Compound & Space group & Case & Functional & Result & observed \\
\hline
RhAu$_{8}$ & #139 & - & r2SCAN & D$_{calc}$ 18.12 g/cm³; energy above the convex hull of competing phases 55 meV atom⁻¹; cohesive energy per atom 3.59 eV atom⁻¹; DOS at the Fermi level 0.50 per eV per atom & - \\
LiNi$_{4}$Sb$_{12}$ & #204 & - & r2SCAN & D$_{calc}$ 7.20 g/cm³; energy above the convex hull of competing phases 50 meV atom⁻¹; cohesive energy per atom 3.11 eV atom⁻¹; DOS at the Fermi level 0.56 per eV per atom & - \\
V6C5 & P3112 & - & r2SCAN & D$_{calc}$ 5.69 g/cm³; energy above the convex hull of competing phases -25 meV atom⁻¹; cohesive energy per atom 6.67 eV atom⁻¹; DOS at the Fermi level 0.51 per eV per atom & - \\
Ti$_{6}$GaC$_{4}$ & #63 & - & r2SCAN & D$_{calc}$ 5.11 g/cm³; energy above the convex hull of competing phases 16 meV atom⁻¹; cohesive energy per atom 6.48 eV atom⁻¹; DOS at the Fermi level 0.41 per eV per atom & - \\
K2NiF4-type Ba2RuO4 & I4/mmm & - & r2SCAN & D$_{calc}$ 6.81 g/cm³; energy above the convex hull of competing phases -8 meV atom⁻¹; cohesive energy per atom 5.40 eV atom⁻¹; DOS at the Fermi level 0.29 per eV per atom & - \\
Li$_{3}$MoO$_{4}$ & #59 & - & r2SCAN & D$_{calc}$ 3.67 g/cm³; energy above the convex hull of competing phases 26 meV atom⁻¹; cohesive energy per atom 4.95 eV atom⁻¹; DOS at the Fermi level 0.11 per eV per atom & - \\
BaI$_{2}$·2H$_{2}$O & #15 & - & r2SCAN & D$_{calc}$ 4.18 g/cm³; energy above the convex hull of competing phases -6 meV atom⁻¹; cohesive energy per atom 3.60 eV atom⁻¹ & density 4.205 g/cm³ \\
HfNi$_{2}$B$_{2}$ & #139 & - & r2SCAN & D$_{calc}$ 10.44 g/cm³; energy above the convex hull of competing phases 32 meV atom⁻¹; cohesive energy per atom 6.29 eV atom⁻¹; DOS at the Fermi level 0.50 per eV per atom & - \\
layered lithium niobite & - & - & r2SCAN & D$_{calc}$ 5.75 g/cm³; energy above the convex hull of competing phases -117 meV atom⁻¹; cohesive energy per atom 6.02 eV atom⁻¹ & - \\
hexagonal magnesium boronitride & - & - & PBEsol & D$_{calc}$ 2.40 g/cm³; energy above the convex hull of competing phases 59 meV atom⁻¹ & density 2.39 g/cm³ (hexagonal, Mg3BN3(I), low-pressure phase) \\
Ca$_{7}$La & #225 & spin-paired calculation & r2SCAN & D$_{calc}$ 2.05 g/cm³; cohesive energy per atom 2.27 eV atom⁻¹; DOS at the Fermi level 1.837 per eV per atom & - \\
Rb$_{2}$LiRuH$_{6}$ & #164 & - & r2SCAN & D$_{calc}$ 3.04 g/cm³; energy above the convex hull of competing phases 65 meV atom⁻¹; cohesive energy per atom 2.63 eV atom⁻¹ & - \\
orthorhombic La$_{2}$CoO$_{4}$ & - & - & r2SCAN & D$_{calc}$ 6.90 g/cm³; energy above the convex hull of competing phases 28 meV atom⁻¹; cohesive energy per atom 6.37 eV atom⁻¹ & - \\
YMgAu & P-62m & - & r2SCAN & D$_{calc}$ 7.61 g/cm³; energy above the convex hull of competing phases -37 meV atom⁻¹; cohesive energy per atom 3.82 eV atom⁻¹; DOS at the Fermi level 0.70 per eV per atom & - \\
Sc$_{3}$Ni$_{4}$Ge$_{4}$ & #71 & - & r2SCAN & D$_{calc}$ 6.67 g/cm³; energy above the convex hull of competing phases -22 meV atom⁻¹; cohesive energy per atom 4.96 eV atom⁻¹; DOS at the Fermi level 0.46 per eV per atom & - \\
Mn$_{7}$GaN$_{2}$ & #123 & - & r2SCAN & D$_{calc}$ 6.41 g/cm³; energy above the convex hull of competing phases 0 meV atom⁻¹; cohesive energy per atom 3.86 eV atom⁻¹; DOS at the Fermi level 0.45 per eV per atom & - \\
(C$_{4}$H$_{6}$O$_{4}$)(CH$_{4}$ON$_{2}$) & #15 & - & r2SCAN+rVV10 & D$_{calc}$ 1.60 g/cm³; energy above the convex hull of competing phases 90 meV atom⁻¹; cohesive energy per atom 4.58 eV atom⁻¹ & - \\
sodium magnesium trifluoride & #221 & - & r2SCAN+rVV10 & D$_{calc}$ 2.98 g/cm³; energy above the convex hull of competing phases 55 meV atom⁻¹; cohesive energy per atom 4.62 eV atom⁻¹ & NaMgF3 (neighborite, Pnma): density 3.03 g/cm³ \\
CoAuSe4 & P2/m & - & r2SCAN & D$_{calc}$ 7.43 g/cm³; energy above the convex hull of competing phases 88 meV atom⁻¹; cohesive energy per atom 3.17 eV atom⁻¹; DOS at the Fermi level 0.07 per eV per atom & - \\
K$_{10}$Co$_{4}$O$_{9}$ & #1 & - & r2SCAN & D$_{calc}$ 2.94 g/cm³; energy above the convex hull of competing phases 11 meV atom⁻¹; cohesive energy per atom 3.65 eV atom⁻¹ & - \\
Fe$_{2}$Si$_{3}$ & #164 & - & r2SCAN & D$_{calc}$ 5.59 g/cm³; energy above the convex hull of competing phases 107 meV atom⁻¹; cohesive energy per atom 4.84 eV atom⁻¹; DOS at the Fermi level 0.62 per eV per atom & - \\
MgNiGe & #62 & - & r2SCAN & D$_{calc}$ 5.77 g/cm³; energy above the convex hull of competing phases -9 meV atom⁻¹; cohesive energy per atom 3.77 eV atom⁻¹; DOS at the Fermi level 0.39 per eV per atom & - \\
V$_{3}$Ga$_{2}$N & #213 & - & r2SCAN & D$_{calc}$ 7.22 g/cm³; energy above the convex hull of competing phases 5 meV atom⁻¹; cohesive energy per atom 4.77 eV atom⁻¹; DOS at the Fermi level 0.45 per eV per atom & density 7.01 g/cm³ (cubic, calculated from X-ray cell) \\
Sc$_{6}$Co$_{2}$Sn & #71 & - & r2SCAN & D$_{calc}$ 4.63 g/cm³; energy above the convex hull of competing phases 17 meV atom⁻¹; cohesive energy per atom 4.44 eV atom⁻¹; DOS at the Fermi level 0.55 per eV per atom & - \\